HSE06+D3(BJ) gives orthorhombic ZrSO (space group Pnma) a calculated band gap of 3.12 eV.
DFT-r2SCAN predicts that tetragonal ordered ScHf$_{0.5}$Ti$_{0.5}$RuCo (space group P4mm) (+1.12% shear strain between [001] and [110]) has a mean distance to the nearest neighbour of 2.683 Å, a shortest distance from Ti to its first shell of neighbours of 2.624 Å and a longest distance from Ti to its first shell of neighbours of 2.662 Å.